DFT results

Task: estimate the EAM (force field) result for ZrW2Mo5 (I4/mmm).
Answer: minimum optical phonon frequency ω_min at the Γ point (imaginary modes negative) 131.2 1/cm